Task: estimate the HSE06 hybrid DFT result for a pair made of a Si-on-C antisite and vanadium on the Si site in 4H-carborundum (space group P63mc) (most favourable atomic arrangement for each defect charge) (remark: not checked against measurements).
Answer: variation in defect formation energy with Fermi level at the top of the valence band, charge state -1, isotropic volume change of -1.5% 400 meV, variation in defect formation energy with Fermi level at the top of the valence band, charge state -1, isotropic volume change of +1.5% -393 meV, E_form(ε_biax = -2%) − E_form(ε_biax = 0), (001) plane, q = -1, EF = EV 1093 meV, E_form(ε_biax = +2%) − E_form(ε_biax = 0), (001) plane, q = -1, EF = EV -1248 meV, E_form(ε = -1%) − E_form(ε = 0), uniaxial σ ∥ [100], q = -1, EF = EV, lowest-energy orientation 158 meV and E_form(ε = +1%) − E_form(ε = 0), uniaxial σ ∥ [100], q = -1, EF = EV, lowest-energy orientation -272 meV